Q: What does a mean-field microkinetic model on r2SCAN+rVV10//rev-vdW-DF2 (worse than guessing on published processes) give for ABC-type thermal ALD of Ir on Ir(111) (A = Ir(MeCp)(chd), B = O2, C = NH3) (doses: 10 Pa for 2 s then 100 Pa for 10 s then 100 Pa for 10 s, with 5 s purges, chd: 1,3-cyclohexadiene) (remark: this model missed its lab check; the model has no sink for the precursor's carbon, so any that stays limits growth)?
A: The bottom of the ALD process temperature window, scan of 50–400 °C is 275 °C.

Q: What does a mean-field microkinetic model on optB88-vdW//rev-vdW-DF2 (worse than guessing on published processes) give for thermal ALD of Rh on Rh(211) from Rh(CH2CHCHCH2)Cp, then NH3 (doses: 10 Pa for 2 s then 100 Pa for 10 s, with 5 s purges) (remark: this model missed its lab check; every site acts as a step edge in the model; the precursor already loosens a ligand as it lands; the model has no sink for the precursor's carbon, so any that stays limits growth; near this end, the cycles swing, perhaps falsely, and their mean is taken)?
A: The bottom of the ALD process temperature window, scan of 50–400 °C is 375 °C.

Q: What does a mean-field microkinetic model on rev-vdW-DF2 (worse than guessing on published processes) give for Ru thermal ALD on Ru(0001) with Ru(chd)(CO)3 as the precursor and O2 as the co-reactant (doses: 10 Pa for 2 s then 100 Pa for 10 s, with 5 s purges, chd: 1,3-cyclohexadiene) (remark: this model missed its lab check; the model has no sink for the precursor's carbon, so any that stays limits growth; rests on which adsorbates are assumed to crowd each other; the precursor may go on decomposing, so the real window may end far lower; the film may be impure; by-products leave only because the model's crowding weakens their binding)?
A: The bottom of the ALD process temperature window, scan of 50–400 °C is 50 °C.

Task: estimate the a mean-field microkinetic model on optB88-vdW//rev-vdW-DF2 (worse than guessing on published processes) result for thermal ALD of Mo on Mo(110) from MoHCp(CO)3, then O2, then H2 (doses: 10 Pa for 2 s then 100 Pa for 10 s then 100 Pa for 10 s, with 5 s purges) (remark: this model missed its lab check; the model has no sink for the precursor's carbon, so any that stays limits growth; saturation is unsure, as dense layers rebuild the surface).
Answer: bottom of the ALD process temperature window, scan of 50–400 °C 375 °C